Simulation summary

crystal & space group & functional & remark & result \\
\hline
V2MoO8 & C2/m & HSE06 + spin-orbit coupling & - & intrinsic Seebeck coefficient at 600 K with DOS scattering -708 uV/K; intrinsic Seebeck coefficient at 900 K with DOS scattering -471 uV/K \\
Bi₃Te₂S & No. 164 & HSE06 + spin-orbit coupling & - & intrinsic Seebeck coefficient at 900 K with DOS scattering 29 uV/K \\
BaAuSe₃ & No. 11 & r2SCAN + spin-orbit coupling & The undoped crystal's own electrons and holes change the coefficient by 10 μV/K or more up to 10²¹ per cm³ at 300 K, up to 10²¹ at 600 K and up to 10²¹ at 900 K, and the second set's often at heavier doping and lower temperature too. Those values, of which some even have their sign reversed, hang on the overlap, and on giving electrons and holes the same relaxation time. r2SCAN can close a real gap. HSE06 gives these bands no gap & intrinsic Seebeck coefficient at 600 K with DOS scattering 1 uV/K \\
SrAu₂SnSe₄ & No. 23 & HSE06 + spin-orbit coupling & - & intrinsic Seebeck coefficient at 600 K with DOS scattering -251 uV/K \\
β-ZrI₂ & - & HSE06 + spin-orbit coupling & - & intrinsic Seebeck coefficient at room temperature with DOS scattering 788 uV/K \\
Bi2Te3-type In₂Te₃ & - & HSE06 + spin-orbit coupling & - & intrinsic Seebeck coefficient at room temperature with DOS scattering 10 uV/K; intrinsic Seebeck coefficient at 600 K with DOS scattering 4 uV/K; intrinsic Seebeck coefficient at 900 K with DOS scattering -9 uV/K \\
AgBiSeS & No. 186 & r2SCAN + spin-orbit coupling & The undoped crystal's own electrons and holes change the coefficient by 10 μV/K or more up to 10¹⁹ per cm³ at 600 K and up to 10²⁰ at 900 K, and the second set's often at heavier doping and lower temperature too. Those values, of which some even have their sign reversed, hang on the gap, and on giving electrons and holes the same relaxation time. r2SCAN usually makes a gap too narrow. HSE06 gives these bands a gap of 0.85 eV & intrinsic Seebeck coefficient at room temperature with DOS scattering -966 uV/K \\
YCuO₃ & No. 57 & r2SCAN + spin-orbit coupling & The undoped crystal's own electrons and holes change the coefficient by 10 μV/K or more up to 10¹⁸ per cm³ at 900 K, and the second set's often at heavier doping and lower temperature too. Those values hang on the gap, and on giving electrons and holes the same relaxation time. r2SCAN usually makes a gap too narrow & intrinsic Seebeck coefficient at 600 K with DOS scattering 824 uV/K \\
As₈Te₉ & No. 166 & r2SCAN + spin-orbit coupling & The undoped crystal's own electrons and holes change the coefficient by 10 μV/K or more up to 10¹⁹ per cm³ at 300 K, up to 10²⁰ at 600 K and up to 10²⁰ at 900 K, and the second set's often at heavier doping and lower temperature too. Those values, of which some even have their sign reversed, hang on the overlap, and on giving electrons and holes the same relaxation time. r2SCAN can close a real gap. HSE06 gives these bands no gap & intrinsic Seebeck coefficient at room temperature with DOS scattering 0 uV/K; intrinsic Seebeck coefficient at 600 K with DOS scattering -9 uV/K; intrinsic Seebeck coefficient at 900 K with DOS scattering -12 uV/K \\
YZnGe & No. 194 & r2SCAN + spin-orbit coupling & The undoped crystal's own electrons and holes change the coefficient by 10 μV/K or more up to 10²¹ per cm³ at 300 K, up to 10²¹ at 600 K and up to 10²¹ at 900 K, and the second set's often at heavier doping and lower temperature too. Those values, of which some even have their sign reversed, hang on the overlap, and on giving electrons and holes the same relaxation time. r2SCAN can close a real gap. HSE06 gives these bands no gap & intrinsic Seebeck coefficient at room temperature with DOS scattering -2 uV/K; intrinsic Seebeck coefficient at 600 K with DOS scattering -2 uV/K; intrinsic Seebeck coefficient at 900 K with DOS scattering -2 uV/K \\
CaIrIn₄ & No. 51 & r2SCAN + spin-orbit coupling & The undoped crystal's own electrons and holes change the coefficient by 10 μV/K or more up to 10²¹ per cm³ at 300 K, up to 10²¹ at 600 K and up to 10²¹ at 900 K, and the second set's often at heavier doping and lower temperature too. Those values hang on the overlap, and on giving electrons and holes the same relaxation time. HSE06 gives these bands no gap & intrinsic Seebeck coefficient at room temperature with DOS scattering -7 uV/K; intrinsic Seebeck coefficient at 600 K with DOS scattering -15 uV/K \\
RuSe₂ & No. 205 & HSE06 + spin-orbit coupling & - & intrinsic Seebeck coefficient at 900 K with DOS scattering -623 uV/K \\